Computed values

| Formula | Space group | Functional | Bulk modulus B$_0$ [GPa] |
|---|---|---|---|
| BaYO6I | P312, no. 149 | r2SCAN | 79 |